First-principles data

formula	symmetry	case	functional	electron affinity [eV]
AlTaO4	Pbcn	(010) surface, 5.7 Å film	DFT-PBE	3.0